Computed values

formula  symmetry  theory  calculated band gap [eV]
trigonal BeCdHgSe3  P3m1  MVS  1.67